DFT results

EAM (force field) run on monoclinic Au₇Ni₃ (space group C2/m) finished: bulk elastic modulus = 160 GPa
MACE-MPA-0 (machine-learned potential) run on CoPt5 (space group P4/mmm) finished: G_VRH = 72.16 GPa, E_VRH = 197.9 GPa, elastic stiffness constant C11 = 401.1 GPa, elastic stiffness constant C12 = 160.5 GPa, elastic stiffness constant C13 = 216.2 GPa, elastic stiffness constant C33 = 316.0 GPa
DFT-PBEsol run on tetragonal Cu₄CoAl₅ (space group P4/mmm) finished: net magnetization = 0.04 μ_B/atom
HISS run on tetragonal YTiPt₆ (space group P4/mmm) finished: theoretical energy band gap = 0.00 eV
DFT (r2SCAN) run on orthorhombic Ta₄CoNi (space group Cmme) finished: electronic DOS in a window of about ±0.4 eV centered on the Fermi energy = 0.855 states/eV per atom
vdW-DF-C09 run on trigonal BaSi₂ (space group P-3m1), uniaxial strain ε = -0.8% along [11-20] finished: electronic DOS in a window of about ±0.2 eV centered on the Fermi energy = 0.325 states/eV per atom, average Fermi velocity = 5.853 10⁵ m/s, strain energy = 0.386 meV per atom, uniaxial stress σ (positive in tension) = -0.692 GPa
SCAN run on tetragonal RbCoF₃ (space group P4/mmm) (remark: doubtful: the run may have ended in a false, metastable or unconverged electronic or spin state) finished: electronic DOS in a window of about ±0.4 eV centered on the Fermi energy = 0.715 states/eV per atom, maximum local spin moment = 2.740 Bohr magnetons [experiment: RbCoF3 (phase not stated): ordered moment 3 μB (for Co, 4.2 K)]
PET-OMAD-S (machine-learned potential) run on D023 Pd₃In, (110) plane strained biaxially by -1.5%, remaining dimensions unchanged finished: strain energy = 8.227 meV per atom, mean in-plane stress (negative in compression) = -5.842 GPa
DFT (r2SCAN) run on orthorhombic MnAu₅ (space group Pmmn), (100) plane strained biaxially by +2.4%, remaining dimensions unchanged finished: net magnetization = 0.75 μ_B/atom
AM05 run on tetragonal Ba₄Mg₃Cd (space group P4/mmm) finished: formation energy = -0.11 eV/atom
TPSSh run on trigonal SnSb₄Te₇ (space group P-3m1) (remark: doubtful) finished: theoretical minimum direct band gap = 0.482 eV
DFT (r2SCAN) run on AgPtB (space group P-3m1), -3% uniaxial strain along [11-20], other dimensions held (remark: doubtful: the cells may differ in a second way, such as a distortion that only some of them made, so their differences needn't come from the stated change) finished: electronic DOS in a window of about ±0.4 eV centered on the Fermi energy = 0.351 states/eV per atom
hybrid DFT (HSE06) run on tetragonal Ta₅Hf₄Ni (space group P4/mmm) finished: formation energy = 0.14 eV/atom
DFT (r2SCAN) run on tetragonal MoMn₂Al₅ (space group I4/mmm) finished: unit-cell edge length a = 3.822 angstrom, c = 15.49 angstrom, calculated density = 5.001 g/cc, mean NN distance = 2.635 angstrom, minimum distance from Al to its nearest neighbors = 2.613 angstrom, longest Al bond length in the first coordination shell = 2.824 angstrom
HSE06+D3(BJ) run on W2VSnS8 (space group Imm2) finished: theoretical energy band gap = 0.00 eV
MACE-MPA-0 (machine-learned potential) run on Ga4Al2As3Sb3 (space group P3m1) finished: volume = 26.7 Å³/atom
r2SCAN+D3(BJ) run on trigonal Mg₂Ga₂S₂Se₃ (space group P-3m1) finished: volume = 21.8 Å³/atom
hybrid DFT (HSE06) run on orthorhombic Ba₃CaS₄ (space group Pmma) finished: total-energy difference E − E(ordered P4/mmm) = -1.884 meV per atom
hybrid DFT (HSE06) run on tetragonal SmNiRuGe₂ (space group I-4m2), P = 4.5 GPa finished: volume = 17.1 Å³/atom
DFT-PBEsol run on cubic NbCu₇ (space group Fm-3m) (remark: without LO-TO splitting) finished: maximum zone-center phonon frequency (no LO-TO splitting) = 269 cm⁻¹
r2SCAN-L run on cubic Co₈Fe₄AlSi₃ (space group Pm-3m) finished: volume = 11.1 Å³/atom
DFT (r2SCAN) run on rhombohedral Au₅Sn (space group R32) finished: formation energy = -0.01 eV/atom [experiment: formation enthalpy -34.8 kJ/mol (ζ′, hcp)]
r2SCAN+rVV10 run on monoclinic C₅H₈F₄N₂O (space group C2/c), +0.75% (001) biaxial strain finished: theoretical minimum direct band gap = 4.859 eV
DFT (r2SCAN) run on tetragonal Ti₄O₅ (space group I4/m) finished: unit-cell edge length a = 6.612 angstrom, c = 4.152 angstrom, calculated density = 4.967 g/cc, mean NN distance = 2.039 angstrom [experiment: a = 6.632, c = 4.156 Å (tetragonal, phase stable below 720 C, X-ray diffraction)]